α-cristobalite SiO2(101) with 4.9 single silanols per nm², Mg atom (bonded to 7 C, and to O of the surface) of intact adsorbed MgCp2, coverage 0.61 per nm² by r²SCAN+rVV10 (remark: partly dissociated, with a bond stretched by over 18%) -> shortest Mg–C bond 2.31 Å, longest Mg–C bond 2.38 Å, adsorbate–surface Mg–O bond length 2.04 Å, height relative to the topmost heavy atom of the surface before adsorption 1.9 Å